[HSE] near-interfacial germanium vacancy in a SiO2/Si0.75Ge0.25 heterostructure ((001) orientation, Si0.75Ge0.25 strained to match Si), 4.7 Å deep in Si0.75Ge0.25 from interface 2, site coordinated by 1 Ge and 3 Si (remark: one site in one model; a nearby site is lower; a lower state of another sort isn't counted; the defect moves or rebonds away from this site; not converged with the cell's size; this method missed its lab check): E(0/-1) − EV, with EV of Si0.75Ge0.25 = 0.26 eV, EC − Et (0/-1, Si0.75Ge0.25) = 0.65 eV, trap energy ET − EV for the 0/-1 transition, with respect to the a-SiO2 valence band = 4.67 eV, energy from the 0/-1 transition level up to the amorphous SiO2 CBM = 2.80 eV
[HISS] Si vacancy near the interface of HfO2/SiO2 on Si0.75Ge0.25(001) pseudomorphically strained to Si, distance 1.6 Å into Si0.75Ge0.25 from interface 4, (001) lower face of Si0.75Ge0.25 meeting SiO2, site coordinated by 4 Si (remark: one site in one model; one charge is only metastable; the defect moves or rebonds away from this site; includes a wider rearrangement of the stack; not converged with the cell's size; the same calculation in HSE06 missed its lab check): E(+2/0) − EV, with EV of Si0.75Ge0.25 = -0.11 eV, E(+1/0) − EV, with EV of Si0.75Ge0.25 = -0.04 eV